| compound | symmetry | theory | shear modulus [GPa] | E-modulus [GPa] | Poisson ratio (ν) | density ρ [g/cm^3] | modulus of hydrostatic compression [GPa] | universal elastic anisotropy index | expt. |
|---|---|---|---|---|---|---|---|---|---|
| lanthanum manganese boride LaMn2B2 | I4/mmm | r2SCAN | 61.0 | 156 | 0.28 | 6.17 | 114 | 0.37 | - |
| barium tin oxide Ba2Sn3O8 | C2/m | r2SCAN | 37.1 | 99.8 | 0.34 | 5.98 | 104 | 1.3 | - |
| Pd4Ag3 | I4/mmm | r2SCAN | 48.3 | 130 | 0.35 | 11.2 | 145 | 1.1 | - |
| Sr2IrPtAl4 intermetallic | Amm2 | r2SCAN | 38.7 | 96.9 | 0.25 | 6.24 | 61.7 | 1.0 | - |
| Hf3BN2 | Immm | r2SCAN | 181 | 434 | 0.20 | 12.9 | 241 | 0.03 | - |
| RuV3S6 | P6322 | r2SCAN | 77.3 | 176 | 0.14 | 4.69 | 80.3 | 0.08 | - |
| SrPtTeO6 | P312 | r2SCAN | 47.9 | 125 | 0.31 | 6.56 | 98.0 | 0.76 | - |
| Pr2Te4O11 | C2/c | r2SCAN | 34.7 | 85.3 | 0.23 | 6.01 | 47.7 | 1.0 | - |
| Pb2NbO2(SeO3)2Cl | P21 | r2SCAN | 24.3 | 59.6 | 0.23 | 5.86 | 33.1 | 1.5 | Pb2NbO2(SeO3)2Cl (monoclinic): density 5.992 g/cm³ (calculated from X-ray cell) |
| ordered BeTe0.6Se0.4 | I-4m2 | r2SCAN | 47.1 | 114 | 0.21 | 4.77 | 66.3 | 0.31 | - |
| SrIrIn4 intermetallic | Pmma | r2SCAN | 39.0 | 97.8 | 0.25 | 8.44 | 65.6 | 0.24 | - |
| hafnium molybdenum oxide HfMoO4 | C2/m | r2SCAN+U | 101 | 264 | 0.31 | 7.72 | 226 | 2.0 | - |
| ThCr2Si2-type YIr2Si2 | - | r2SCAN | 115 | 287 | 0.25 | 10.7 | 187 | 0.15 | - |
| VSiO3 | C2/c | r2SCAN+U | 79.3 | 202 | 0.27 | 4.01 | 145 | 0.30 | - |
| strontium copper silicide SrCuSi2 | P21/m | r2SCAN | 51.6 | 126 | 0.22 | 4.47 | 73.8 | 0.55 | - |
| Sc2Zr2Rh3 intermetallic | R-3m | r2SCAN | 50.9 | 135 | 0.32 | 7.18 | 127 | 1.0 | - |